crystal  symmetry  case  theory  remark  spin-up minus spin-down electron count in the atom's Voronoi cell [electrons]
monoclinic HfO2  P21/c  Si on Hf's site next to a vacancy of O, charge -1, spin 1/2, on the O site with 3 Hf at a mean 2.08 Å, about C1 symmetry, nucleus: Hf with 6 O at 2.02 to 2.20 Å, 3.42 Å from the atom with the most spin  r2SCAN on HSE06 geometries  -  0.036
4H-SiC  P63mc  Al on Si's site next to interstitial H, 4H polytype, charge -1, spin 1/2, on the quasi-cubic site of Si, about Cs symmetry, nucleus: Si with 4 C at 1.85 to 1.90 Å, 3.89 Å from the atom with the most spin, mean of 2 alike  r2SCAN on HSE06 geometries  this charge is never the stable one  0.023
diamond cubic Si  Fd-3m  Al on Si's site next to interstitial Ni, charge 0, spin 1/2, about Cs symmetry, nucleus: Si with 4 Si at 2.34 to 2.45 Å and 1 Ni at 2.38 Å, 2.38 Å from the atom with the most spin, mean of 2 alike  DD-PBE0 on HSE06 geometries  -  0.007